Compound  System  Functional  Remark  ΔE_B(In 1s, initial state) with respect to the pristine-film In average [eV]  Initial-state In 1s core-level shift (CLS) from the same atom's binding energy in the pristine structure [eV]
amorphous InGaZnO4 with a low mass density of 5.24 g cm⁻³  In atom (bonded to 4 O; to 5 O without the defect; 3.16 Å from the defect) at an O vacancy (charge +2; the missing O was bonded to 3 In and 1 Zn; nearest metals In at 2.4 Å, In at 2.6 Å, Zn at 2.8 Å, In at 3.2 Å and Zn at 3.3 Å)  r2SCAN  not checked against measurements; a learned potential made the glass; includes a lasting rearrangement of the glass; without the cell's charged background, about 0.2 eV higher per unit of positive charge; with the core hole its sign may differ  0.36  0.34